DFT results

r2SCAN+D3(BJ)-ATM gives the (100) surface of indium gallium arsenide (InGaAs2) [P-4m2] (10.4 Å film) a surface energy γ of 0.7 J/m2. r²SCAN gives a neutral Ti vacancy in HfTiGe [P31m] (27-atom cell) an average outward breathing displacement of the defect's nearest neighbours of -0.118 Å and a maximum host-atom displacement Δr_max of 0.265 Å. HSE predicts that the (100) surface of intermetallic NbNi2Al5 [I4/mmm] (9.8 Å film) has a calculated E_g of 0.0 eV. r2SCAN50 gives Cl substituting for Te in wurtzite MgTe [P63mc] (1 in 18) (remark: doubtful: the k-mesh, or the interpolation on it, may be too coarse) a calculated maximum bandgap in the neighbourhood of the Fermi energy of 3.241 eV, a total magnetic moment per cell of 1 μB and a largest local spin magnetic moment μ_spin of 0.026 μB. Experiment gives undoped MgTe (β, wurtzite, P63mc) a band gap of 3.49 eV (direct).